Calculated properties

| Crystal | Case | Theory | Remark | Result |
|---|---|---|---|---|
| unsupported (011) nanosheet comprising 8 cationic layers of orthorhombic Pca21-Hf0.5Zr0.5O2 | polarization along c, alternating Hf and Zr planes, 1 Cl⁻ adsorbed on the positive surface and as many H⁺ on the negative surface per 37 Å² cell | r2SCAN+rVV10 | not checked against measurements; rough, as the bare film leaves this phase | reaction energy ΔE per +/− charge pair deposited on the surfaces of the adsorbate-free slab, with HCl as reactant (negative if downhill) -1.756 eV |
| Mn substitutional at the Se site of freestanding single-layer 2H-WSe2 | - | HSE06 | - | favored charge state with the Fermi energy at the gap centre 0.00 e; highest thermodynamically stable charge state 1 e; most negative thermodynamically stable charge -1 e |
| bare, unpassivated (0001) surface of the α polymorph of Al2O3 | C atom (in C2H6N; bonded to 3 H and N; one of 2 alike) of reacted SiMe2(NMe2)2 (split into C4H12NSi (on Al and O) and C2H6N (on Al)), 0.73 nm⁻² coverage | r2SCAN+rVV10 | other products may be lower | distance from C to its nearest bonded H neighbour 1.09 Å; C-H bond length (max) 1.11 Å; C-N bond distance 1.45 Å; height above the topmost non-hydrogen atom of the adsorbate-free surface 2.9 Å |
| reaction between an adsorbed hydrogen atom and adsorbed Ti(CH3CH(CH2)CH3)I3 yielding surface-bound TiI3 and CH3CH(CH3)CH3 on the aluminum-terminated Al3Ti(110) surface | - | RPBE//rev-vdW-DF2 | the path may rise further; only an estimate, as no saddle converged | activation barrier with respect to the separately adsorbed reactants 0.51 eV |